| Formula | Space group | System | Theory | Remark | Result |
|---|---|---|---|---|---|
| Rh3CuAl2 | P4/mmm | neutral V_Al, supercell of 24 atoms | DFT-HSE06 | - | density of states within about 0.4 eV of the Fermi energy 0.408 states/eV per atom |
| Sr3AsSb(100) surface | Pmmn | 7.1 Å thick film | HSEsol | - | theoretical direct gap E_g,dir 0.549 eV |
| ordered Zr0.25Ti0.75Fe | P4/mmm | neutral H_i, supercell of 32 atoms | DFT-r2SCAN | - | density of states within about 0.4 eV of the Fermi energy 0.468 states/eV per atom; spin polarisation of the electronic states near the Fermi level 31.59 %; total spin moment m_s of the cell 2.181 Bohr magnetons; max. atomic spin moment m_s 0.961 Bohr magnetons |
| Cu2ZnAlSe4 | I-42m | Ga substituting for Al, 1 in 4 | DFT-HSE06 | - | ΔE_sub 0.67 eV |
| Mg7Al | I4/mmm | neutral V_Mg (next to 12 Mg), 40-site supercell, μ_Al at the Al-rich limit | DFT-HSE06 | doubtful: it includes the strain energy of another functional's geometry | E_f 0.72 eV |
| SrMn2C2 | I4/mmm | (100) surface, 7.1 Å film | PBEsol+DMFT | - | theoretical electronic band gap 0.00 eV |
| Fe2CoNi3 | Cmmm | - | MEAM (force field) | - | Voigt–Reuss–Hill shear modulus 85.39 GPa; isotropic Young's modulus in the Voigt–Reuss–Hill (VRH) scheme 222.9 GPa; polycrystalline Poisson's ratio ν (Hill average) 0.305; longitudinal sound velocity v_l (polycrystalline) 6.005 km s⁻¹; polycrystalline shear wave velocity 3.179 km s⁻¹; Debye temperature from elastic constants 470.7 K |
| Zr5S8 | R-3m | Te_S (4-fold site), site fraction 1/32 | DFT-PBEsol | - | ΔE_sub 1.76 eV |
| Cs3PS3 | R3m | neutral V_S, 28-atom cell, μ_i = μ_i(pure element) | DFT (LDA) | doubtful: it includes the strain energy of another functional's geometry | E_f 2.71 eV |
| Ta2NbWC4 | P4mm | (110) surface, 11.1 Å film | HSEsol | - | electron work function 3.88 eV |
| YbHg2(11-20) surface | P6/mmm | 9.7 Å thick film | GAM | doubtful | density of states within about 0.2 eV of the Fermi energy 0.656 states/eV per atom |
| SrAl2S4 | I422 | - | DFT (LDA) | doubtful | direction-averaged hole mass m_h (harmonic mean) 1.282 m0 |
| ordered Hf0.5Zr0.5Ga3 | P4/mmm | - | BEEF-vdW | - | density of states within about 0.4 eV of the Fermi energy 0.403 states/eV per atom |
| CuBC4N4 | P-43m | - | M05-2X | - | theoretical largest E_g near the Fermi energy 8.318 eV; theoretical energy gap between occupied and unoccupied states 8.318 eV |
| YTiAu6 | Pmm2 | - | DFT-PBEsol | - | density of states within about 0.4 eV of the Fermi energy 0.494 states/eV per atom |
| FePt3Ni3 | Cm | - | EAM (force field) | - | mean atomic volume 12.6 Å^3/atom |
| ordered Cd0.8Hg0.2Te0.1S0.3Se0.6 | Pm | - | DFT-PBEsol | - | alloy formation enthalpy from the R3m parent compounds Cd4HgS2Se3 and Cd4HgTe2Se3 2.636 meV/atom |
| Pd4SeS7 | P3m1 | - | HSE03 | - | density of states within about 0.4 eV of the Fermi energy 0.247 states/eV per atom |
| Ta3B2 | P4/mbm | (101) surface, 5.8 Å film | HSE12s | - | electron work function 3.83 eV |
| MgMoN2 | P63/mmc | Cr_Mg, site fraction 1/8 | DFT-r2SCAN | - | ΔE_sub 2.09 eV |
| ScZrTi2P2 | I4mm | - | DFT-PBEsol | - | density of states within about 0.2 eV of the Fermi energy 0.715 states/eV per atom; Voigt–Reuss–Hill shear modulus 86.59 GPa; isotropic Young's modulus in the Voigt–Reuss–Hill (VRH) scheme 216.1 GPa; elastic stiffness constant C11 216.4 GPa; elastic stiffness constant C12 125.3 GPa; elastic stiffness constant C13 76.21 GPa |
| ordered BeHg0.5Zn0.5Se2(010) surface | Cm | 3.9 Å thick film | DFT-HSE06 | - | surface energy 0.16 J/m2 |
| CaI2 | R-3m | two-dimensional (2D) nanosheet, 4 ML | PBEsol+D3(BJ) | - | electron affinity χ 2.93 eV |
| ordered Sn0.4Ge0.6Se0.2Te0.8(100) surface | Imm2 | 8.4 Å thick film | SCAN | doubtful: it includes the strain energy of another functional's geometry | surface energy 0.29 J/m2 |
| Rh2AgGa2 | P4/mbm | - | DFT-HSE06 | - | theoretical electronic band gap 0.00 eV |
| Sc2ZrN3 | P-3m1 | (10-10) surface, 8.3 Å film | DFT-PBEsol | - | surface energy 3.00 J/m2 |
| Y8Ir6CuAu | I4/mmm | - | BEEF-vdW | - | mean atomic volume 21.0 Å^3/atom |
| LaPdAuGe2(100) surface | P4/nmm | 4.4 Å thick film | HSE12 | - | density of states within about 0.2 eV of the Fermi energy 0.454 states/eV per atom |
| ZrPdTe4 | P-3m1 | neutral Pd-on-Te antisite (next to 3 Pd), 24-atom cell | DFT-r2SCAN | - | density of states within about 0.4 eV of the Fermi energy 0.354 states/eV per atom |
| RhCo2NiAl4 | R-3m | - | optB86b-vdW | - | E_form -0.71 eV per atom |
| Fe6Ge2P | P-62m | - | MACE-MPA-0 (machine-learned potential) | - | bulk modulus K 142 GPa |
| Cr4ZnC2P(11-20) surface | P-6m2 | 4.3 Å thick film | MACE-MPA-0 (machine-learned potential) | - | surface energy 2.12 J/m2 |